First-principles data

compound; theory; remark; Hf-N distance in the transition state (breaking bond) [Å]; N-H distance in the transition state (forming bond) [Å]; magnitude of the transition state's imaginary frequency (rigid slab) [cm-1]; net Bader charge on the adsorbate in the transition state [e]; zero-point correction to the forward barrier [eV]
the reaction Hf(N(CH3)2)CpN* + H* → HfCpN* + HN(CH3)2* on Hf/N-terminated HfN(100); rev-vdW-DF2; "the saddle is only one stage's, and another may be higher; DFT didn't follow the whole path"; 3.12; 1.03; 68; -0.67; 0.14